According to PBE, tetragonal Cr4Pt3Ge (No. 139) has a volume per atom of 14.3 Å³/atom. According to PBE, W3B2 (P4/mbm) has a shear modulus μ of 175 GPa and a tensile modulus of 447 GPa. According to PBE, tetragonal Y2MgPt2 (No. 127) has a ΔHf of -1.04 eV atom⁻¹. According to r2SCAN, trigonal EuYbBe2Si2 (No. 164) has a volume per atom of 18.6 Å³/atom. According to r²SCAN+rVV10, cubic ErPdSb (No. 216) has a volumetric mass density of 9.59 g/cc and a formation energy ΔEcp relative to the most competing phases of -152 meV atom⁻¹. According to r²SCAN+rVV10, orthorhombic FeGa4N5 (No. 36) has a volume per atom of 11.3 Å³/atom. According to r2SCAN, vacancy-ordered double perovskite cesium zirconium iodide has a magnetization M of 0.00 μ_B/atom. According to r2SCAN, Sr2YInTe4 (C2/m) has a magnetization M of 0.00 μ_B/atom.